First-principles data

With DFT-HSE06, we obtain for the (101) surface of SrRhGa (P4/nmm) (11.2 Å film) (remark: doubtful: it includes the strain energy of another functional's geometry) a γ_surf of 1.03 J/m^2.

Calculations on a Mg-for-Ge substitution (MgGe) in pyrite-type GeN2 (6.25% Mg substitution) with DFT-r2SCAN yield a unit-cell parameter a of 4.699 angstrom, an average nearest-neighbor distance at the 6-coordinate dopant site of 2.095 angstrom and a ΔV/V (per-atom volumes) of 1.037 %.

With HSE06+BSE, we obtain for Cs2SeO3 (P-3m1) a binding energy of the first direct exciton of 1.792 eV, a first bright exciton energy EX of 3.801 eV and a n(589 nm) with excitonic effects of 1.784.

Calculations on a (100)-oriented SrAgIn2Sn surface (I4mm, No. 107) (6.9 Å thick film) with DFT-HSE06 yield a calculated E_gap of 0.00 eV.